Computed values

| Formula | Space group | Case | Theory | Remark | Result |
|---|---|---|---|---|---|
| tetragonal In2ScZn | P4/mmm | neutral vacant In site (VIn), 32-atom supercell | r²SCAN | - | average outward displacement of the defect's nearest neighbors -0.061 angstrom; maximum host-atom displacement Δr_max 0.162 angstrom |
| μ-Fe6Nb7 | - | - | PBEsol+DMFT | - | maximum long-time d-shell magnetic moment in the paramagnetic phase 0.955 μ_B; max. d-shell μ_inst 2.031 μ_B; mass enhancement m*/m 1.966 |
| rhombohedral Ca2Ga9Sr | R-3m | - | PET-OMat-S (machine-learned potential) | - | E_form -0.36 eV/atom |
| monoclinic ordered CuSbSe0.25S0.75Te | Pm | - | PBEsol+D3(BJ) | doubtful: it includes the strain energy of another functional's geometry | alloy formation enthalpy from the R-3m parent compounds CuSbSeTe and CuSbSTe 0.671 meV per atom |